Calculated properties

Calculations on Ir7Ba2O18 (P-1) with DFT (r2SCAN) yield an elastic constant C11 of 264 GPa, an elastic constant C12 of 107 GPa, an elastic constant C13 of 94.6 GPa, an elastic constant C22 of 272 GPa, an elastic constant C23 of 108 GPa and an elastic constant C33 of 204 GPa.
With DFT (r2SCAN), we obtain for Rh2UO6 (P42/mnm) an elastic constant C11 of 253 GPa, an elastic constant C12 of 209 GPa, an elastic constant C13 of 183 GPa, an elastic constant C33 of 382 GPa, an elastic constant C44 of 59.7 GPa and an elastic constant C66 of 179 GPa.
With DFT (r2SCAN), we obtain for Mg2LaCaGe2 (P-3m1) an elastic constant C11 of 123 GPa, an elastic constant C12 of 31.5 GPa, an elastic constant C13 of 36.3 GPa, an elastic constant C33 of 54.8 GPa, an elastic constant C44 of 52.8 GPa and an elastic constant C14 of -7.8 GPa.
With r²SCAN+U, we obtain for Co2Ti3SbP6O24 (P1) an elastic constant C11 of 159 GPa, an elastic constant C12 of 71.0 GPa, an elastic constant C13 of 83.8 GPa, an elastic constant C22 of 197 GPa, an elastic constant C23 of 84.3 GPa and an elastic constant C33 of 190 GPa.
Calculations on Ag4TeS4 (I4/m) with DFT (r2SCAN) yield an elastic constant C16 of 5.7 GPa.
Calculations on Pd6VNb (P4/mmm) with DFT (r2SCAN) yield an elastic constant C11 of 318 GPa, an elastic constant C12 of 99.2 GPa, an elastic constant C13 of 152 GPa, an elastic constant C33 of 282 GPa, an elastic constant C44 of 115 GPa and an elastic constant C66 of 65.7 GPa.
Calculations on CaInGaBi (Pmmm) with r²SCAN+rVV10 yield an elastic constant C44 of 21.8 GPa, an elastic constant C55 of 19.3 GPa and an elastic constant C66 of 16.7 GPa.
Calculations on In2VF6 (P21/c) with r²SCAN+U yield an elastic constant C46 of -0.6 GPa.
Calculations on Re2O4Cl5 (P1) with r²SCAN+rVV10 yield an elastic constant C44 of 9.2 GPa, an elastic constant C55 of 7.5 GPa, an elastic constant C66 of 5.1 GPa, an elastic constant C14 of -0.4 GPa, an elastic constant C15 of 2.5 GPa and an elastic constant C16 of 0.9 GPa.
With DFT (r2SCAN), we obtain for In4Pd2MgSr (Amm2) an elastic constant C44 of 21.7 GPa, an elastic constant C55 of 31.1 GPa and an elastic constant C66 of 48.5 GPa.
Calculations on manganese carbonate (P2/c) with r²SCAN+U yield an elastic constant C46 of 17.3 GPa.
Calculations on AgSn4P6O24 (P-1) with DFT (r2SCAN) yield an elastic constant C11 of 120 GPa, an elastic constant C12 of 16.3 GPa, an elastic constant C13 of 52.2 GPa, an elastic constant C22 of 122 GPa, an elastic constant C23 of 57.4 GPa and an elastic constant C33 of 129 GPa.
Calculations on Cr2B (C2/m) with DFT (r2SCAN) yield an elastic constant C44 of 248 GPa, an elastic constant C55 of 186 GPa, an elastic constant C66 of 148 GPa, an elastic constant C15 of -1.6 GPa, an elastic constant C25 of -12.5 GPa and an elastic constant C35 of 22.2 GPa.
Calculations on C16H12NiO12 (P-1) with r²SCAN+rVV10 yield an elastic constant C24 of 7.0 GPa, an elastic constant C25 of -3.7 GPa, an elastic constant C26 of 8.2 GPa, an elastic constant C34 of 0.9 GPa, an elastic constant C35 of -51.4 GPa and an elastic constant C36 of 5.3 GPa.
Calculations on Ir2CuO6 (P321) with DFT (r2SCAN) yield an elastic constant C11 of 396 GPa, an elastic constant C12 of 197 GPa, an elastic constant C13 of 203 GPa, an elastic constant C33 of 285 GPa, an elastic constant C44 of 156 GPa and an elastic constant C14 of -2.9 GPa.
With DFT (r2SCAN), we obtain for Rh3Ir2Zn (P4/mmm) an elastic constant C11 of 510 GPa, an elastic constant C12 of 130 GPa, an elastic constant C13 of 194 GPa, an elastic constant C33 of 355 GPa, an elastic constant C44 of 160 GPa and an elastic constant C66 of 133 GPa.